{"compound": "amorphous InGaZnO4 quenched at 3 K/ps", "system": "In atom (with a share of the trapped electrons; neighbours O at 2.21, 2.25, 2.28, 2.28 and 2.35 Å; nearest metal Ga at 2.81 Å; 1.78 Å from the defect) at an O vacancy (charge 0; the missing O was bonded to 2 In and 1 Ga; nearest metals Ga at 1.6 Å, In at 1.8 Å, In at 2.4 Å, Ga at 3.3 Å and Zn at 3.4 Å)", "method": "HSE06 ΔSCF on r2SCAN geometries", "remark": "not checked against measurements; a learned potential made the glass", "core-level In 3d binding-energy shift (relative to its element's mean in the defect-free film) [eV]": -0.29}